Calculated properties

formula	symmetry	system	theory	remark	result
the reaction Ni(CH3NC(CH3)NCH2)* → Ni* + CH3NC(CH3)NCH2* on Ni/Si-terminated NiSi(111)	-	-	harmonic transition-state theory on RPBE//rev-vdW-DF2	the saddle has no imaginary mode on a rigid slab	log10 of the forward rate constant in s⁻¹ (200 °C) -0.3; log10 of the forward rate constant in s⁻¹ (300 °C) 1.8; log10 of the forward rate constant in s⁻¹ (400 °C) 3.3; log10 of the backward rate constant in s⁻¹ (300 °C, per site at unit coverages) 5.8
amorphous InGaZnO$_4$	-	O atom (bonded to 1 In and 3 Ga; to 1 In and 2 Ga without the defect; 2.76 Å from the defect) at an O vacancy (charge 0; the missing O was bonded to 2 Ga and 1 Zn; nearest metals Ga at 1.1 Å, Zn at 2.1 Å, Ga at 2.8 Å, Ga at 3.0 Å and Ga at 3.2 Å)	LAK on r2SCAN geometries	such values missed their lab check; a learned potential made the glass; the sign means little, as η is near 1	quadrupole coupling C_Q of ¹⁷O -0.86 MHz
gaseous SiCl2(AsH3)	-	name: (arsine)dichlorosilicon	CCSD(T)//ωB97X-D3(BJ)	not checked against measurements	vertical ionization energy 8.66 eV; adiabatic ionization energy 7.89 eV; adiabatic electron affinity (the anion is in loosely held pieces) 1.18 eV; anion vertical detachment energy (the anion is in loosely held pieces) 1.54 eV
4H-silicon carbide	P6$_3$mc	beryllium substituting for silicon, h configuration on the Si sublattice, M(q = -1) = 1 μ_B, M(q = -2) = 0 μ_B	HISS	from an extrapolated curve; such barriers missed their lab check, and real ones can be far lower	classical capture barrier from the configuration-coordinate curves (hole capture at charge -2) 0.37 eV
gas-phase dissociation InMe(NH2) → In(NH2) + CH3	-	-	CCSD(T)//ωB97X-D3(BJ)	not checked against measurements	bond dissociation energy at 0 K 0.73 eV
diamond-cubic germanium	-	hydrogen interstitial, total magnetic moment 0 μB for q = +1 and 1 μB for q = 0	DFT-HSE06	one charge is never the lowest (negative U); from an extrapolated curve; such barriers missed their lab check, and real ones can be far lower	classical capture barrier from the configuration-coordinate curves (electron capture at charge +1) 0.10 eV; Marcus capture barrier (electron capture at charge +1) 0.06 eV
In_4 adsorbed on a 2D h-BN monolayer	-	most stable three-dimensional or standing geometry	r2SCAN+rVV10	-	shortest In-In distance within the cluster 2.88 Å; shortest distance to a surface N atom 3.31 Å; net Bader charge on the cluster 0.09 e; net Hirshfeld spin moment on the cluster 1.8 μB; adhesion energy against the free cluster frozen in this shape (positive if bound) 0.64 eV
the aqueous oxidation of the Ge-Si bond of Ge(SiH3)(OH)2-SiH3 (a cluster model of SiGe) by H2O2	-	2 further explicit waters, etchant at 1 mol/L, multistep oxidation	r2SCAN-D4/SMD//B3LYP-D4	this method missed its lab check; ωB97M-V's barriers for Ge and SiGe are far above those from measured etch rates	Gibbs energy barrier at 25 °C (largest rise from the reactants or any minimum reached first) 67.4 kJ/mol; log10 of the Eyring rate per bond in s⁻¹ (25 °C, 1 mol/L of etchant) 1.0
vacant O site near the boundary between non-crystalline HfO$_2$ and non-crystalline In$_3$GaZn$_2$O$_8$	-	6.4 Å into the amorphous In3GaZn2O8 from interface 1, total charge +2, reaction: H in the O vacancy + H on a nearby anion → the vacancy + H2	HSE06 + transition-state theory with a kT/h prefactor	one path at one site in one model; not checked against measurements	log10 of the zero-point-corrected reverse rate per second (at 125 °C) 3.8; log10 of the zero-point-corrected reverse rate per second (at 400 °C) 7.8
tetragonal ZrNi$_2$Si$_2$	I4/mmm	-	r2SCAN + spin-orbit coupling + Boltzmann transport	the same calculation in r2SCAN missed its lab check	electron mean free path at 295 K, as ρλ over the phonon-limited resistivity (along a) 7.35 nm; electron mean free path at 295 K, as ρλ over the phonon-limited resistivity (along c) 8.38 nm; current-weighted electron mean free path at 295 K (along a) 8.36 nm; current-weighted electron mean free path at 295 K (along c) 9.24 nm
an O vacancy near the interface of SiO2 on the polar faces of GaN	-	4.4 Å into the amorphous SiO2 from interface 1, the Ga face, (0001), of GaN against SiO2, at a site bonded to 2 Si	DFT-HSE06	one site in one model	net spin moment (charge state +1) 1 μB; shortest distance across the vacancy, Si-Si (charge state +1) 4.73 Å; largest Hirshfeld spin of one atom, on Si (charge state +1) 0.61 μB
dissociative electron attachment to gas-phase WHF yielding H⁻ and WF	-	-	CCSD(T)//ωB97X-D3(BJ)	not checked against measurements	thermochemical threshold energy at 0 K 2.34 eV
clean ruthenium (0001) surface	-	reaction EtSH → C2H5S* + H* (by C-H scission; EtSH = ethanethiol), surface cell area 1.01 nm²	rev-vdW-DF2//r2SCAN+rVV10	r2SCAN+rVV10 missed its lab check on barriers; a lower path may exist	activation barrier (from the adsorbed state) 0.59 eV; transition-state energy (relative to the separated reactants) -1.10 eV
amorphous In-Ga oxide (In:Ga = 1:2)	-	O atom (bonded to 3 Ga; to 1 In and 3 Ga without the defect; 3.55 Å from the defect) at an O vacancy (charge +2; the missing O was bonded to 1 In and 2 Ga; nearest metals Ga at 1.7 Å, Ga at 1.9 Å, In at 2.2 Å, In at 3.2 Å and Ga at 3.5 Å)	LAK on r2SCAN geometries	such values missed their lab check; a learned potential made the glass	quadrupole coupling C_Q of ¹⁷O 4.64 MHz
a-SiO$_2$ with an OH site density of 4.1 sites/nm²	-	methoxo(methyl)bis(methylcyclopentadienyl)hafnium adsorbed on a full inhibitor layer of acetic acid (bound by AcOH + OH* → C2H3O2* + H2O; 3.4 per nm²), 1.45 nm² supercell, gas pressure 10 Pa	transition-state theory on rev-vdW-DF2//r2SCAN+rVV10	not checked against measurements; one patch of a glass that a learned potential made; the slab has a lower form; with estimated vibrations	log10 of the equilibrium fractional coverage by the intact molecule, ignoring reactions (250 °C) -8.5
reaction Rh(C2H4)2Cp(g) + Al(N(CH3)2)3(g) → RhAl(s) + CpH(g) + 2 CH3NCH2(g) + 2 C2H4(g) + HCN(g) + H2(g) + CH4(g)	-	-	optB88-vdW//rev-vdW-DF2	this method missed its lab check, putting depositions too far uphill	electronic reaction energy 2.66 eV; reaction free energy with each gas at 1 bar (200 °C) -2.32 eV; reaction free energy with each gas at 1 bar (300 °C) -3.22 eV; reaction free energy with each gas at 1 bar (400 °C) -4.12 eV
wurtzite zinc oxide	P6$_3$mc	nitrogen substituting for oxygen neighboring a vacancy on the oxygen sublattice, charge +1, atom: Zn with 1 N at 1.86 Å and 2 O at 1.93 Å, 1.9 Å from the defect	r2SCAN ΔSCF	such values missed their lab check, which had only other elements	core-level Zn 2p binding-energy shift (relative to the perfect crystal) 0.58 eV; initial-state part of the Zn 2p shift (relative to the perfect crystal) 1.14 eV; final-state (screening) part of the Zn 2p shift (relative to the perfect crystal) -0.56 eV
gas-phase electron-impact dissociative ionization e + BH(CO) → BH⁺ + CO + 2e	-	-	B2GP-PLYP-D3(BJ)//ωB97X-D3(BJ)	not checked against measurements	thermochemical threshold energy at 0 K 11.52 eV
tetragonal BaNi$_2$Ge$_2$	I4/mmm	at the r2SCAN equilibrium geometry	LAK + Boltzmann transport with a constant relaxation time	the same calculation in r2SCAN missed its lab check on Hall coefficients for a constant mean free path; so anisotropic that a polycrystal's value can lie far from the mean	ordinary weak-field Hall coefficient at 295 K (negative if electron-like) (field along a) 1.97 ×10⁻¹⁰ m³/C; ordinary weak-field Hall coefficient at 295 K (negative if electron-like) (field along c) 0.870 ×10⁻¹⁰ m³/C; ordinary weak-field Hall coefficient at 295 K (negative if electron-like) (averaged over directions) 1.61 ×10⁻¹⁰ m³/C
wurtzite aluminum nitride	-	aluminum-on-nitrogen antisite defect, charge -1, spin 1/2, about Cs symmetry, nucleus: Al with 4 N at 1.86 to 1.90 Å, 4.84 Å from the atom with the most spin, mean of 2 alike	DD-PBE0 on HSE06 geometries	rough, as it's sensitive to the k-mesh; the isotropic part lacks core polarization	isotropic ²⁷Al hyperfine coupling a 10.8 MHz; axial ²⁷Al hyperfine coupling b (A∥ = a + 2b) 1.73 MHz
decomposition of surface-bound H$_2$ to 2 surface-bound hydrogen atoms on Ir(111) already carrying 16.5 Si per nm²	-	supercell area of 1.03 nm²	harmonic transition-state theory on RPBE//rev-vdW-DF2	the layer has a lower arrangement that the search missed; the layer is metastable	log10 of the backward rate constant in s⁻¹ (300 °C, per site at unit coverages) -2.3; log10 of the reaction probability per collision from the gas (300 °C) -8.2
OH-terminated α-Al$_2$O$_3$(0001) with 15.3 bridging OH nm⁻²	-	gain peak (mostly the O-H stretch of hydrogen-bonded OH bonded to two Al; the 2nd highest in wavenumber of 3 such) in the infrared difference spectrum (after less before, reacting groups only, field normal to the surface, 20 cm-1 line width) of the step O-H* + MoF6 → O-MoF5* + HF, 1.4 nm² surface cell	r2SCAN+rVV10	not checked against measurements; the product may have lower forms	infrared intensity gained (per cell, as that of one line of the same height) 52 km/mol
cubic Y2O3	Ia-3	Hf on Y's site, on the 24d site with 6 O neighbours at a mean 2.28 Å	DFT-r2SCAN	this charge state isn't settled	Bader charge of the Hf atom (defect charge +1) 2.68 e; Bader charge of the Hf atom (defect charge -1) 1.80 e
tetragonal titanium aluminide	P4/mmm	freestanding 0.63-nm-diameter nanowire oriented along the [001] direction, indices of the four-atom cell, 8 atoms per repeat, as Al4Ti4, 300 K, current along the wire	DFT-r2SCAN	not checked against measurements; magnetic here, unlike the bulk, perhaps spuriously	ballistic conductance 2.31 G₀; ballistic conductance per cross-sectional area 0.565 ×10¹⁵ S/m²; ratio to the bulk's ballistic conductance per area 0.795; ratio to the bulk's conductivity (at the same constant relaxation time) 0.921; share of the ballistic conductance in the majority spin channel 65 %